Calculated properties

formula, space group, system, method, computed widest gap near the Fermi level [eV], computed gap between filled and empty levels [eV]
hexagonal Ge2Bi2Te5, P-3m1, "neutral missing tellurium atom (VTe) (next to 6 Ge), 36-atom simulation cell", LDA, 0.217, 0.000